DFT results

Q: What does PBEsol+U give for Cs3MnO4 (I-42m) (remark: doubtful)?
A: The electron effective mass is 2.26 mₑ.